Calculated properties

C2H4N4 binding to [Co(H2O)6]²⁺ in water (giving [Co(C2H4N4)(H2O)5]²⁺ + H2O), ligand, in any protonation state: 3-amino-1,2,4-triazole | r2SCAN-D4/SMD//B3LYP-D4 with 12 explicit outer waters (remark: the same calculation in ωB97M-V/SMD missed its lab check; the method's mean absolute error on like measurements is 1.9 log units) | log10 of the stability constant at 25 °C: 4.5
binding of the HO2⁻ anion to [Mg(H2O)6]²⁺ yielding [Mg(HO2)(H2O)5]⁺ + H2O in water, ligand, in any protonation state: peroxide | PBE0-D3(BJ)/SMD//B3LYP-D4 with no outer waters (remark: the same calculation in ωB97M-V/SMD missed its lab check; the method's mean absolute error on like measurements is 8.8 log units) | log10 of the stability constant at 25 °C: 7.3
ligand exchange [Cd(H2O)7]²⁺ + C2H6O7P2²⁻ ⇄ [Cd(C2H6O7P2)(H2O)4]⁰ + 3 H2O in aqueous medium, ligand, in any protonation state: 1-hydroxyethane-1,1-diphosphonate | ωB97M-V/SMD//B3LYP-D4 with 12 explicit outer waters (remark: this method missed its lab check; the method's mean absolute error on like measurements is 1.8 log units) | log10 of the stability constant at 25 °C: 7.1 | ΔG°_rxn(25 °C): -40.3 kJ/mol
binding of HPO4²⁻ to [Sc(H2O)7]³⁺ in water to give [Sc(HPO4)(H2O)5]⁺ and 2 H2O, ligand, in any protonation state: phosphate | ωB97M-V/SMD//B3LYP-D4 with no outer waters (remark: this method missed its lab check; the method's mean absolute error on like measurements is 8.1 log units) | log10 of the stability constant at 25 °C: 22.9 | ΔG°_rxn(25 °C): -130.9 kJ/mol
C5HF6O2⁻ binding to [Al(H2O)6]³⁺ in water to give [Al(C5HF6O2)(H2O)4]²⁺ with release of 2 H2O, ligand, in any protonation state: hexafluoroacetylacetonate | ωB97M-V/SMD//B3LYP-D4 with 12 explicit outer waters (remark: this method missed its lab check; the method's mean absolute error on like measurements is 1.8 log units) | log10 of the stability constant at 25 °C: 4.0 | ΔG°_rxn(25 °C): -22.7 kJ/mol
C6H5N3 binding to [Zn(H2O)6]²⁺ in water (giving [Zn(C6H5N3)(H2O)5]²⁺ + H2O), ligand, in any protonation state: benzotriazole | PBE0-D3(BJ)/SMD//B3LYP-D4 with 12 explicit outer waters (remark: the same calculation in ωB97M-V/SMD missed its lab check; the method's mean absolute error on like measurements is 2.2 log units) | log10 of the stability constant at 25 °C: -0.5
reaction of [In(H2O)6]³⁺ with CH5N in water to yield [In(CH5N)(H2O)5]³⁺ and H2O, ligand, in any protonation state: methylamine | ωB97M-V/SMD//B3LYP-D4 with 12 explicit outer waters plus a DLPNO-CCSD(T) correction found without them (remark: the same calculation in ωB97M-V/SMD missed its lab check; the method's mean absolute error on like measurements is 2.3 log units) | log10 of the stability constant at 25 °C: 5.9
ligand exchange [Cd(H2O)7]²⁺ + C4H4O6²⁻ ⇄ [Cd(C4H4O6)(H2O)5]⁰ + 2 H2O in aqueous medium, ligand, in any protonation state: L-tartrate | ωB97M-V/C-PCM//B3LYP-D4 with no outer waters (remark: the same calculation in ωB97M-V/SMD missed its lab check) | log10 of the stability constant at 25 °C: 11.5
the aqueous equilibrium [Al(H2O)6]³⁺ + C3H6NO2⁻ ⇌ [Al(C3H7NO2)(OH)(H2O)4]²⁺ + H2O, ligand, in any protonation state: L-alaninate | PBE0-D3(BJ)/SMD//B3LYP-D4 with no outer waters (remark: the same calculation in ωB97M-V/SMD missed its lab check; the method's mean absolute error on like measurements is 8.8 log units) | log10 of the stability constant at 25 °C: 20.3
aqueous equilibrium [Sc(H2O)7]³⁺ + Cl⁻ ⇌ [ScCl(H2O)7]²⁺ | DLPNO-CCSD(T)/CBS//B3LYP-D4 plus ωB97M-V/SMD solvation with no outer waters (remark: the same calculation in ωB97M-V/SMD missed its lab check; the method's mean absolute error on like measurements is 9.5 log units) | log10 of the stability constant at 25 °C: 6.9
ligand exchange [Ni(H2O)6]²⁺ + C2O4²⁻ ⇄ [Ni(C2O4)(H2O)4]⁰ + 2 H2O in aqueous medium, ligand, in any protonation state: oxalate | PBE0-D3(BJ)/SMD//B3LYP-D4 with 12 explicit outer waters (remark: the same calculation in ωB97M-V/SMD missed its lab check; the method's mean absolute error on like measurements is 2.2 log units) | log10 of the stability constant at 25 °C: 9.4
CH5N binding to [Zn(H2O)6]²⁺ in water (giving [Zn(CH5N)(H2O)5]²⁺ + H2O), ligand, in any protonation state: methylamine | ωB97M-V/SMD//B3LYP-D4 with no outer waters (remark: this method missed its lab check; the method's mean absolute error on like measurements is 8.1 log units) | log10 of the stability constant at 25 °C: 3.5 | ΔG°_rxn(25 °C): -19.8 kJ/mol
ligand exchange [Sr(H2O)9]²⁺ + SO4²⁻ ⇄ [Sr(SO4)(H2O)7]⁰ + 2 H2O in aqueous medium, ligand, in any protonation state: sulfate | r2SCAN-D4/SMD//B3LYP-D4 with no outer waters (remark: the same calculation in ωB97M-V/SMD missed its lab check; the method's mean absolute error on like measurements is 8.8 log units) | log10 of the stability constant at 25 °C: 7.3
C2H3O2⁻ binding to [Bi(H2O)8]³⁺ in water to give [Bi(C2H3O2)(H2O)6]²⁺ with release of 2 H2O, ligand, in any protonation state: acetate | r2SCAN-D4/SMD//B3LYP-D4 with 12 explicit outer waters (remark: the same calculation in ωB97M-V/SMD missed its lab check; the method's mean absolute error on like measurements is 1.9 log units; a structure keeps a stray imaginary mode) | log10 of the stability constant at 25 °C: 4.3
solution-phase equilibrium SO4²⁻ + [Hg(H2O)6]²⁺ ⇌ [Hg(SO4)(H2O)5]⁰ + H2O (solvent: water), ligand, in any protonation state: sulfate | PBE0-D3(BJ)/SMD//B3LYP-D4 with 12 explicit outer waters (remark: the same calculation in ωB97M-V/SMD missed its lab check; the method's mean absolute error on like measurements is 2.2 log units) | log10 of the stability constant at 25 °C: 2.2
[Cu(C3H4N2)(OH)](aq) + C3H3N2⁻(aq) ⇌ [Cu(C3H3N2)2]⁻(aq) + H2O, ligand, in any protonation state: pyrazole | PBE0-D3(BJ)/SMD//B3LYP-D4 with no outer waters (remark: the same calculation in ωB97M-V/SMD missed its lab check; the method's mean absolute error on like measurements is 8.8 log units) | log10 of the stability constant at 25 °C: 9.1
Zn(C2H4NO2)(H2O)4+ + C2H4NO2- = Zn(C2H4NO2)2(H2O)2 + 2 H2O (in aqueous solution), ligand, in any protonation state: glycinate | r2SCAN-D4/SMD//B3LYP-D4 with 12 explicit outer waters (remark: the same calculation in ωB97M-V/SMD missed its lab check; the method's mean absolute error on like measurements is 1.9 log units) | log10 of the stability constant at 25 °C: 3.0
formation of [Al(C6H13NO4)(OH)(H2O)4]²⁺ from [Al(H2O)6]³⁺ and C6H12NO4⁻ in aqueous solution with release of H2O, ligand, in any protonation state: bicinate | LC-ωPBE-D3(BJ)/SMD//B3LYP-D4 with no outer waters (remark: the same calculation in ωB97M-V/SMD missed its lab check; the method's mean absolute error on like measurements is 8.8 log units) | log10 of the stability constant at 25 °C: 20.2
equilibrium [NiCl2(H2O)4](aq) + Cl⁻(aq) ⇌ [NiCl3(H2O)3]⁻(aq) + H2O | PBE0-D3(BJ)/SMD//B3LYP-D4 with 12 explicit outer waters (remark: the same calculation in ωB97M-V/SMD missed its lab check; the method's mean absolute error on like measurements is 2.2 log units) | log10 of the stability constant at 25 °C: -3.6
binding of C2H6O7P2²⁻ to [La(H2O)9]³⁺ in water to give [La(C2H6O7P2)(H2O)6]⁺ and 3 H2O, ligand, in any protonation state: 1-hydroxyethane-1,1-diphosphonate | PBE0-D3(BJ)/SMD//B3LYP-D4 with 12 explicit outer waters (remark: the same calculation in ωB97M-V/SMD missed its lab check; the method's mean absolute error on like measurements is 2.2 log units) | log10 of the stability constant at 25 °C: 11.8
reaction of [Ga(H2O)6]³⁺ with C3H4N2 in water to yield [Ga(C3H4N2)(H2O)5]³⁺ and H2O, ligand, in any protonation state: pyrazole | PBE0-D3(BJ)/SMD//B3LYP-D4 with no outer waters (remark: the same calculation in ωB97M-V/SMD missed its lab check; the method's mean absolute error on like measurements is 8.8 log units) | log10 of the stability constant at 25 °C: 4.0
binding of the C2F3O2⁻ anion to [Cu(H2O)6]²⁺ yielding [Cu(C2F3O2)(H2O)5]⁺ + H2O in water, ligand, in any protonation state: trifluoroacetate | ωB97M-V/SMD//B3LYP-D4 with no outer waters (remark: this method missed its lab check; the method's mean absolute error on like measurements is 8.1 log units) | log10 of the stability constant at 25 °C: 4.7 | ΔG°_rxn(25 °C): -26.9 kJ/mol
aqueous equilibrium [Al(SO4)(H2O)5]⁺ + SO4²⁻ ⇌ [Al(SO4)2(H2O)4]⁻ + H2O, ligand, in any protonation state: sulfate | r2SCAN-D4/SMD//B3LYP-D4 with no outer waters (remark: the same calculation in ωB97M-V/SMD missed its lab check; the method's mean absolute error on like measurements is 8.8 log units) | log10 of the stability constant at 25 °C: 14.6
NH3 binding to [Ni(H2O)6]²⁺ in water (giving [Ni(NH3)(H2O)5]²⁺ + H2O) | ωB97M-V/C-PCM//B3LYP-D4 with no outer waters (remark: the same calculation in ωB97M-V/SMD missed its lab check) | log10 of the stability constant at 25 °C: 7.4